First-principles data

amorphous InGaZnO4 of low density (4.75 g/cm³), O atom (neighbours Ga at 1.84 Å (which has 3 O), In at 2.14 Å (5 O), In at 2.17 Å (5 O); 2.83 Å from the defect) at interstitial H (charge -1; as H on metal; nearest metals Ga at 1.6 Å, Zn at 2.1 Å, Ga at 3.2 Å, Zn at 3.4 Å and In at 3.7 Å) by LAK on r²SCAN geometries (remark: such values missed their lab check; a learned potential made the glass; usually not the lowest form at this charge; the sign means little, as η is near 1) => oxygen-17 quadrupolar coupling C_Q 3.83 MHz, EFG asymmetry parameter η 0.90